formula; space group; case; method; result
Sn₂IrCa; Cmcm; -; r2SCAN meta-GGA; density of electronic states g(E) within roughly 0.2 eV on either side of the Fermi level 0.348 states/eV per atom
copper aluminate; Fd3̄m; uniaxially strained by -1% along [001]; r2SCAN meta-GGA; average nearest-neighbor distance 1.914 Å